## α-cristobalite SiO2(101) surface with 4.9 single silanol groups per nm², band of the Si-O stretch of OH bonded to Hf and Si (one mode per cell) at the reacting site after the step O-HfCl3* + HCOOH → O-HfCl2(O2CH)* + HCl (earlier: HfCl4 binds at O-H and loses Cl as HCl), cell area 1.6 nm²
r²SCAN+rVV10 results
remark: such values missed their lab check in r2SCAN+rVV10; the product may have lower forms
harmonic wavenumber: 818 cm-1
harmonic wavenumber with D in place of H: 800 cm-1